## orthorhombic CaFeO₃ (Pnma)
PBEsol results
ρ(300 K): 33 μΩ cm

## PtZn3 (I4/mmm)
r2SCAN results
ρ(300 K): 10 μΩ cm